Simulation summary

Q: What does PBE+D3(BJ) give for an ultrathin sheet of WTeS (No. 12) (layer count 1)?
A: The average distance from each atom to its closest neighbor is 2.505 angstrom, the thickness t measured between outermost atomic centres is 3.903 angstrom, the lattice constant a is 3.323 angstrom and the lattice parameter b is 5.678 angstrom.

Task: estimate the PBEsol result for the (001) surface of Co2GeSi (P21) (13.5 Å film).
Answer: average distance from each atom to its closest neighbor 2.296 angstrom, film thickness (nucleus to nucleus) 12.80 angstrom and shortest interatomic distance 2.206 angstrom

Q: What does rev-vdW-DF2 give for an ultrathin sheet of Ge2SSe (No. 11) (layer count 1)?
A: The average distance from each atom to its closest neighbor is 2.468 angstrom, the thickness t measured between outermost atomic centres is 2.504 angstrom, the lattice constant a is 3.832 angstrom and the lattice parameter b is 4.283 angstrom.

Task: estimate the PBE result for a (001) slab of fcc strontium (film 18.0 angstroms in thickness).
Answer: average distance from each atom to its closest neighbor 4.239 angstrom, film thickness (nucleus to nucleus) 15.07 angstrom and shortest interatomic distance 4.231 angstrom